At the transition-state theory on ωB97M-V//r2SCAN+rVV10 level, HfCl4 adsorbed on a full inhibitor layer of phenylphosphonic acid (bound by PhPO3H2 + OH* → PC6H6O3* + H2O; 3.4 per nm²) on a-SiO2 slab with 4.1 surface OH per nm² (1.45 nm² of surface per supercell) (remark: not checked against measurements; one patch of a glass that a learned potential made; the slab has a lower form; with estimated vibrations) shows a molecular desorption activation energy from the local Arrhenius slope at 250 °C of 1.82 eV, a log10 of the first-order rate constant for molecular desorption in s⁻¹ at 150 °C of -3.8, a log10 of the first-order rate constant for molecular desorption in s⁻¹ at 250 °C of 0.4 and a log10 of the first-order rate constant for molecular desorption in s⁻¹ at 350 °C of 3.2.